{"formula": "ordered Hg₀.₂₅Cd₀.₇₅S", "sg": "P3̄m1", "xc": "r²SCAN+rVV10", "calculated band gap [eV]": 0.0}